Computed values

crystal, system, theory, remark, maximum Si recoil energy in the slab [eV]
bare Si(100)-p(2×2) surface with asymmetric dimers, "one impact of a neutral 5 eV F atom, incident along the normal, on a line that passes 1.79 Å from Si at the top and 0.84 Å from Si 1.4 Å below the top, slab at 0 K", r2SCAN molecular dynamics, "the total energy wasn't well conserved; one trajectory, not a mean", 1.46